First-principles data

Formula	System	Theory	Remark	a_iso(⁶⁷Zn) [MHz]	Principal value of A(⁶⁷Zn) with the smallest magnitude [MHz]	Intermediate-magnitude principal component of the zinc-67 hyperfine interaction [MHz]	Principal ⁶⁷Zn HFCC (largest in magnitude) [MHz]
amorphous Ga-Zn oxide (Ga:Zn = 1:1)	Zn atom (neighbours O at 1.88, 1.94 and 2.04 Å; H at 1.68 Å; nearest metal Zn at 2.76 Å; 1.68 Å from the defect) at an O vacancy holding one H (charge 0; as H on metal; the missing O was bonded to 2 Ga and 1 Zn; nearest metals Ga at 1.6 Å, Ga at 2.0 Å, Zn at 2.2 Å, Ga at 3.3 Å and Ga at 3.5 Å)	r²SCAN	not checked against measurements; a learned potential made the glass; it may ionize in a larger cell; the isotropic part lacks core polarization; this form is never the stable one in HSE06	58.2	53.8	55.2	65.5